Computed values

At the B3LYP-D4/C-PCM with no outer waters level, the [Ru(C4H5O6)(H2O)4]²⁺ complex in water (octahedral, doublet, ligand bound by 1 alcohol O and 1 carboxyl O, protonated at alcohol O and carboxyl O ×2; ligand, in any protonation state: L-tartrate) shows a bond length from Ru to the ligand's alcohol O of 1.923 Å, a bond length from Ru to the ligand's carboxyl O of 2.080 Å, a shortest bond length from Ru to water of 2.055 Å and a longest bond length from Ru to water of 2.108 Å.